Ba2AlS4 (space group P-1), (001) surface, ending in Ba over S, from the bulk band edges
functional: r2SCAN+rVV10
electron affinity: 1.78 eV

orthorhombic BaLaCuO3 (space group No. 63), (010) face, Ba-terminated, with CuO2 beneath
functional: r²SCAN
perpendicular relaxation of the outermost barium atoms away from the slab's central plane: -0.12 Å